First-principles data

| Formula | Symmetry | System | Functional | Remark | Lowest-formation-energy charge state in the dislocation core, E_F at midgap [e] | Lowest-formation-energy charge state in the bulk crystal, E_F at midgap [e] | Charge transition level ε(+2/0) at the dislocation core, relative to the bulk VBM [eV] | Charge transition level ε(0/-1) at the dislocation core, relative to the bulk VBM [eV] | Charge transition level ε(-1/-2) at the dislocation core, relative to the bulk VBM [eV] | ε(+3/+2) − E_VBM in the bulk [eV] |
|---|---|---|---|---|---|---|---|---|---|---|
| carborundum | P63mc | Si self-interstitial at the Si-core basal 90° Shockley partial, 4H polytype, Burgers vector 1/3⟨1-100⟩, line along ⟨11-20⟩, glide plane (0001), core structure: glide set, with the single-period reconstruction, one defect per 12.3 Å of line | HSE06 on r2SCAN geometries | not checked against measurements | 0.00 | 2 | 1.44 | 1.78 | 2.48 | 0.87 |